formula	space group	functional	structural energy difference relative to the P3221 form [meV per atom]
rock-salt HgS	No. 225	RPA@r2SCAN	193.4